{"formula": "CsYbS₂", "sg": "P6₃/mmc, No. 194", "case": "substitutional P on the S site, substituted fraction x = 1/16", "xc": "r2SCAN+SOC", "near-Fermi-level density of states (DOS, window half-width ≈ 0.4 eV) [states/eV per atom]": 2.275}
{"formula": "Y₄HfZrAs₅P", "sg": "Cm, No. 8", "xc": "BEEF-vdW", "remark": "doubtful: it includes the strain energy of another functional's geometry", "ΔE_f [eV/atom]": -1.4}
{"formula": "SrScAs", "sg": "P4/nmm, No. 129", "case": "(100) surface plane, slab thickness = 19.1 Å", "xc": "PBEsol", "surface energy γ [J/m2]": 0.9}
{"formula": "CsNiCl3-type rubidium cobalt trichloride", "case": "(112̄0) surface plane, slab thickness = 13.8 Å", "xc": "HISS", "max. atomic spin moment m_s [Bohr magnetons]": 2.744}
{"formula": "Cs2TlCl5", "sg": "I4mm", "case": "neutral Tl vacancy, 32-atom cell, from the pure elements", "xc": "r2SCAN+rVV10", "remark": "doubtful: it includes the strain energy of another functional's geometry", "formation energy [eV]": 4.5}
{"formula": "nickel orthovanadate", "sg": "Cmce, No. 64", "case": "substitutional Pt on the Ni site (site 2 of 2), substituted fraction x = 1/6", "xc": "vdW-DF-cx", "total magnetic moment per cell [Bohr magnetons]": 10, "max. atomic spin moment m_s [Bohr magnetons]": 1.498}
{"formula": "ZrRh₂Cu", "sg": "P4/mmm, No. 123", "case": "neutral vacant Rh site, 32-atom simulation cell", "xc": "r²SCAN", "remark": "doubtful", "near-Fermi-level density of states (DOS, window half-width ≈ 0.4 eV) [states/eV per atom]": 0.691}
{"formula": "chalcopyrite CuBSe₂", "case": "substitutional Zr on the Cu site, substituted fraction x = 1/8", "xc": "HSE06", "remark": "doubtful: the moment doesn't fit the electron count, so bands are partly filled on this k-mesh", "computed largest spacing between adjacent energy levels near the Fermi level [eV]": 1.239, "computed highest occupied to lowest unoccupied eigenvalue gap [eV]": 0.000, "total magnetic moment per cell [Bohr magnetons]": 1.25, "max. atomic spin moment m_s [Bohr magnetons]": 0.742}
{"formula": "LaY₂In", "sg": "I4̄m2, No. 119", "xc": "HSE06", "near-Fermi-level density of states (DOS, window half-width ≈ 0.2 eV) [states/eV per atom]": 0.963, "average v_F [10⁵ m/s]": 2.841}
{"formula": "BaCaCdSb₂", "sg": "Cmc2₁, No. 36", "case": "neutral Cd self-interstitial, relative to the pure elements, supercell of 30 atoms", "xc": "HSE06", "remark": "doubtful: it includes the strain energy of another functional's geometry", "formation energy [eV]": 1.3}
{"formula": "ZrSn₄S₂Se₈", "sg": "P3m1, No. 156", "case": "substitutional Te on the Se site (site 5 of 8), substituted fraction x = 1/24", "xc": "rVV10", "ΔE_sub [eV]": 0.5}
{"formula": "K2AuBr4", "sg": "P4/mmm", "xc": "optPBE-vdW", "near-Fermi-level density of states (DOS, window half-width ≈ 0.4 eV) [states/eV per atom]": 0.307}
{"formula": "InAl₇As₈", "sg": "Pmm2, No. 25", "xc": "PBEsol", "computed largest spacing between adjacent energy levels near the Fermi level [eV]": 1.245, "computed highest occupied to lowest unoccupied eigenvalue gap [eV]": 1.245}
{"formula": "SrSiAs₂O₈", "sg": "C2/m, No. 12", "xc": "PBEsol", "electron effective mass m* [m₀]": 0.46}
{"formula": "delafossite silver aluminium oxide", "sg": "R3̄m, No. 166", "case": "substitutional S on the O site, substituted fraction x = 1/26", "xc": "PBEsol", "remark": "doubtful: the cell isn't fully relaxed", "ΔE_sub [eV]": 3.8}
{"formula": "MgScAu₂", "sg": "Fm3̄m, No. 225", "case": "(110) surface plane, slab thickness = 7.0 Å", "xc": "r2SCAN+SOC", "work function [eV]": 3.7}
{"formula": "Ga₂Al₂AsSb₃", "sg": "Cm, No. 8", "case": "(010) surface plane, slab thickness = 6.4 Å", "xc": "PBEsol", "E_vac − E_VBM [eV]": 4.8}
{"formula": "AuCoF₆", "sg": "P1̄, No. 2", "case": "2D sheet, 2L", "xc": "rMS-RPBEl", "max. atomic spin moment m_s [Bohr magnetons]": 3.076}
{"formula": "K3RbCd2Cl4Br4", "sg": "Amm2", "xc": "r²SCAN", "electron effective mass m* [m₀]": 0.47}
{"formula": "gupeiite (triiron silicide)", "case": "substitutional Sn on the Si site, substituted fraction x = 1/8", "xc": "r²SCAN", "remark": "doubtful", "total magnetic moment per cell [Bohr magnetons]": 53.66}
{"formula": "Ti₅ZnSb₂", "sg": "I4/mcm, No. 140", "xc": "r²SCAN", "ΔE_f [eV/atom]": -0.5}
{"formula": "InGa₅Al₂P₈", "sg": "Pm, No. 6", "case": "neutral vacant Ga site (site 3 of 5), relative to the pure elements, supercell of 32 atoms", "xc": "HSE06", "remark": "doubtful: it includes the strain energy of another functional's geometry", "formation energy [eV]": 5.3}
{"formula": "Zr₃Nb₂N₅", "sg": "C2/m, No. 12", "case": "(100) surface plane, slab thickness = 4.6 Å", "xc": "HSE06", "remark": "doubtful: it includes the strain energy of another functional's geometry", "surface energy γ [J/m2]": 2.6}
{"formula": "In2Ga2SSe3", "sg": "Pm", "xc": "LDA", "hole conductivity effective mass (directional harmonic mean) [m₀]": 0.232}